{"formula": "ferroelectric orthorhombic HfO₂", "case": "interstitial Ru diffusion, path: the lowest for long-range travel along one line, charge +1", "xc": "r²SCAN", "remark": "a rival form or path lies close; the supercell may bias an open shell's anisotropy; a loosely converged saddle; a doubtful electronic state; not checked against measurements", "migration barrier at a hydrostatic volume change of -1.5% [eV]": 2.512, "migration barrier at a hydrostatic volume change of +1.5% [eV]": 2.424, "migration barrier at +2% biaxial strain in the (001) plane [eV]": 2.427, "migration barrier at -1% strain under uniaxial stress along [100] [eV]": 2.532, "migration barrier at +1% strain under uniaxial stress along [100] [eV]": 2.477}
{"formula": "zinc-blende ZnS", "sg": "F-43m", "case": "O migration by the vacancy mechanism, path: the lowest for long-range travel, on S's site, paired with a vacancy of S, charge 0", "xc": "r²SCAN", "remark": "a rival form or path lies close; not checked against measurements", "migration barrier at a hydrostatic volume change of -1.5% [eV]": 3.065, "migration barrier at a hydrostatic volume change of +1.5% [eV]": 2.472, "migration barrier at -2% biaxial strain in the (001) plane in the most favourable orientation [eV]": 3.001, "migration barrier at +2% biaxial strain in the (001) plane in the most favourable orientation [eV]": 2.385, "migration barrier at -1% strain under uniaxial stress along [110] in the most favourable orientation [eV]": 2.832, "migration barrier at +1% strain under uniaxial stress along [110] in the most favourable orientation [eV]": 2.669}
{"formula": "Al", "sg": "#225", "case": "Al-vacancy-assisted migration of Al-site In, path: the lowest for long-range travel", "xc": "GGA-PBEsol", "remark": "this method missed its lab check", "migration barrier at a hydrostatic volume change of -1.5% [eV]": 0.728, "migration barrier at a hydrostatic volume change of +1.5% [eV]": 0.670, "migration barrier at -2% biaxial strain in the (111) plane in the most favourable orientation [eV]": 0.741, "migration barrier at +2% biaxial strain in the (111) plane in the most favourable orientation [eV]": 0.668, "migration barrier at -1% strain under uniaxial stress along [100] in the most favourable orientation [eV]": 0.681, "migration barrier at +1% strain under uniaxial stress along [100] in the most favourable orientation [eV]": 0.662}
{"formula": "rock-salt MgO", "case": "interstitial As diffusion, path: the lowest for long-range travel, charge -1", "xc": "r²SCAN", "remark": "a rival form or path lies close; not checked against measurements", "migration barrier at a hydrostatic volume change of -1.5% [eV]": 1.119, "migration barrier at a hydrostatic volume change of +1.5% [eV]": 1.002, "migration barrier at -1% strain under uniaxial stress along [110] in the most favourable orientation [eV]": 1.082, "migration barrier at +1% strain under uniaxial stress along [110] in the most favourable orientation [eV]": 0.918}